Calculated properties

| Formula | System | Theory | Remark | Result |
|---|---|---|---|---|
| interstitial H near the interface of amorphous HfO2 on amorphous In3GaZn2O8 | 0.8 Å into the amorphous In3GaZn2O8 from interface 2, bonded to 1 O at charge +1, bonded to 1 In at charge -1 | HSE06 | one site in one model; one charge is only metastable; this method missed its lab check | (+1/-1) charge transition level above the a-In$_3$GaZn$_2$O$_8$ VBM 3.57 eV; thermodynamic transition level (+1/-1), energy below the conduction band minimum of amorphous In$_3$GaZn$_2$O$_8$ -1.31 eV; (+1/-1) charge transition level above the a-HfO$_2$ VBM 3.56 eV; thermodynamic transition level (+1/-1), energy below the conduction band minimum of amorphous HfO$_2$ 1.99 eV |
| complex of one indium vacancy and 2 hydrogen atoms near the a-Al$_2$O$_3$/a-In$_3$GaZn$_2$O$_8$ interface | a-In$_3$GaZn$_2$O$_8$ side of interface 1, d = 2.3 Å | TASK | one site in one model; the glass itself may hold the carrier; the same calculation in HSE06 missed its lab check | (+1/-1) charge transition level above the a-In$_3$GaZn$_2$O$_8$ VBM 0.53 eV |